Simulation summary

According to DFT-PBEsol, zinc-blende HgSe ((111) biaxial strain, ε = -3%) has a strain energy per atom of 13.59 meV atom⁻¹ and a mean in-plane stress (negative in compression) of -2.465 GPa.
At the GW (G0W0 from r2SCAN) level, GaTaO4 (space group C2/m) (on the lattice of InTaO4) shows a calculated lowest direct bandgap of 5.634 eV.
At the DFT (r2SCAN) level, cubic CrMoV2 (space group F-43m) shows a lowest ω_opt(Γ) (< 0 if imaginary) of 249.0 1/cm.
At the DFT (r2SCAN) level, cubic CdIn4Mg3Pt4 (space group P-43m) shows a formation energy from the elements of -0.63 eV per atom.
At the PET-OMAD-S (machine-learned potential) level, tetragonal GaSn2Zr (space group I4/mmm) (remark: without LO-TO splitting) shows a maximum zone-center phonon frequency (no LO-TO splitting) of 176 1/cm.
At the OFR2 level, monoclinic Al4NbW3 (space group Pm) shows a volume of 15.5 Å^3/atom.
At the TPSS level, tetragonal GaHf2Sb3 (space group P-4m2) (external pressure of 1.5 GPa) shows a DOS within ~0.2 eV of EF of 0.368 states/eV per atom.
At the DFT-PBEsol level, Ca4Sn2Se5S (space group C2) shows an incompressibility of 54 GPa.
At the hybrid DFT (HSE06) level, tetragonal AlPt2Ti3 (space group P4/mmm) shows an elastic tensor component C33 of 279.3 GPa, an elastic tensor component C44 of 115.3 GPa, a Poisson's ratio (Hill) of 0.317, a longitudinal sound velocity vl (polycrystalline) of 5.202 km/s, a polycrystalline transverse sound velocity of 2.691 km/s and a Debye temperature from elastic constants of 360.3 K.
At the MACE-MPA-0 (machine-learned potential) level, FeAuF6 (space group R-3) (remark: without LO-TO splitting) shows a maximum zone-center phonon frequency (no LO-TO splitting) of 573 1/cm.
At the DFT-PBEsol level, orthorhombic BiCsNa2 (space group Pmmn) shows a formation energy from the elements of -0.39 eV per atom.
At the DFT-PBEsol level, monoclinic Hg3Mg2Se3Te3Zn (space group Cm) (remark: without LO-TO splitting) shows a maximum zone-center phonon frequency (no LO-TO splitting) of 238 1/cm.
According to AM05, trigonal Ag2IrMg6 (space group P-3m1) has a formation energy from the elements of -0.13 eV per atom.
According to DFT-PBEsol, rhombohedral CaSeTe3Zn3 (space group R3m) ((0001)-plane biaxial strain: +1.6%, cell clamped out of plane) has a strain energy per atom of 4.644 meV atom⁻¹ and a mean in-plane stress (negative in compression) of 1.521 GPa.
At the MGGAC level, orthorhombic SnTe (space group Pnma) ((100) biaxial strain, ε = -2%) (remark: doubtful: the gap is so narrow that the bands may be crossed or inverted) shows a calculated band gap of 0.14 eV. Measurements on unstrained SnTe (NaCl type, Fm-3m) find a band gap of 0.18 eV (at L).
At the WC level, hexagonal LiSbZn (space group P6_3mc) shows a calculated band gap of 0.34 eV.
According to DFT-PBEsol, MoNb4N5 (space group P-6m2) has a resistivity ρ at 300 K of 43.5 micro-ohm cm.
According to DFT (r2SCAN), wurtzite BeTe (space group P6_3mc) (external pressure of 4 GPa) has a lowest ω_opt(Γ) (< 0 if imaginary) of 68.19 1/cm, a lattice thermal conductivity (κxx + κyy + κzz)/3 at room temperature of 79.84 W/mK, a lattice thermal conductivity perpendicular to the c axis at room temperature of 81.47 W/mK, a lattice thermal conductivity in the c direction at room temperature of 76.58 W/mK and an isotopically pure lattice thermal conductivity κ_pure at room temperature, averaged over x, y and z of 156.2 W/mK.
At the hybrid DFT (HSE06) level, trigonal SSe2Sr3 (space group P-3m1) shows a calculated band gap of 3.16 eV.
According to MS-B86bl, rhombohedral CSc2 (space group R-3m) has a volume of 18.1 Å^3/atom.
At the r2SCAN+D3(BJ) level, Ti2Mo2S5Te3 (space group P3m1) shows a volume of 21.2 Å^3/atom.
According to PET-OMAD-S (machine-learned potential), cubic Li7Zn (space group Fm-3m) (remark: without LO-TO splitting) has a maximum zone-center phonon frequency (no LO-TO splitting) of 394 1/cm.
According to DFT-PBEsol, tetragonal AlMg2NaS4 (space group I-42m) has an incompressibility of 45 GPa.
According to r2SCAN+SOC, orthorhombic AsBiHgSn (space group I2_12_12_1) has a DOS within ~0.2 eV of EF of 0.112 states/eV per atom.
At the DFT (r2SCAN) level, triclinic AlBeInSe3Te (space group P1) (external pressure of 1.5 GPa) (remark: without LO-TO splitting) shows a maximum zone-center phonon frequency (no LO-TO splitting) of 476 1/cm.
According to HISS+SOC, orthorhombic P5Ta3 (space group Cmcm) ((010) biaxial strain, ε = +3%) has a DOS within ~0.4 eV of EF of 0.359 states/eV per atom, a strain energy per atom of 19.99 meV atom⁻¹ and a mean in-plane stress (negative in compression) of 5.436 GPa.
At the r2SCAN+D3(BJ) level, Si3GeS8 (space group I-42m) shows a volume of 21.1 Å^3/atom.
At the WC level, orthorhombic CuO2Sr (space group Cmcm) ((010) biaxial strain, ε = -1%) shows a volume of 13.9 Å^3/atom.
According to DFT-PBEsol, Cu2WBr6 (space group R-3) (remark: doubtful: a missing or small moment may come from starting with too little spin, or none) has a DOS within ~0.2 eV of EF of 0.969 states/eV per atom and a maximum spin magnetic moment on a single atom of 0.000 μB.
At the DFT (r2SCAN) level, tetragonal KO2Rb5Te (space group P4/mmm) shows a lowest ω_opt(Γ) (< 0 if imaginary) of 36.21 1/cm.
At the DFT (r2SCAN) level, rhombohedral AsCuK5Sb (space group R3m) shows a calculated lowest direct bandgap of 1.310 eV.
At the WC level, tetragonal GeMgN2 (space group I-42d) ((110) biaxial strain, ε = -3.6%) shows a strain energy per atom of 26.08 meV atom⁻¹ and a mean in-plane stress (negative in compression) of -9.447 GPa.